rev-vdW-DF2//r2SCAN+rVV10 run on a-SiO2 (4.1 OH/nm²), reaction [C5H9O2]* + HfCl4 → Cl* + [C5H9O2]HfCl3 at a full inhibitor layer of pivalic acid (bound by tBuCOOH + OH* → C5H9O2* + H2O; 2.8 per nm²), 1.45 nm² supercell (remark: not checked against measurements; a higher saddle may lie on the way; one patch of a glass that a learned potential made; the slab has a lower form) finished: transition-state level, with the zero of energy at the separated reactants = 0.24 eV, transition-state energy relative to the adsorbed state = 1.03 eV